DFT results

According to r2SCAN+D4, the (0001) surface plane of Cs2ThI6 (#164) (6.8-Å-thick slab) has a specific surface energy of 0.08 J m-2.

At the SOGGA level, BeHfSi (P63/mmc) shows a theoretical E_gap (HOMO-LUMO) of 0.000 eV.

According to r2SCAN+D3(BJ), a two-dimensional crystal of Zr3TaSe7Te (#8) (thickness 1 layer) has a density of electronic states g(E) within roughly 0.2 eV on either side of the Fermi level of 0.329 states/eV per atom.

At the optPBE-vdW level, Cu2GeS3 (#44) shows a density of electronic states g(E) within roughly 0.4 eV on either side of the Fermi level of 0.133 states/eV per atom.